DFT results

| formula | space group | functional | worst-axis ρ_0λ [×10⁻¹⁶ Ω m²] |
|---|---|---|---|
| Au6GaGe2 | C2/m | DFT-r2SCAN | 17.1 |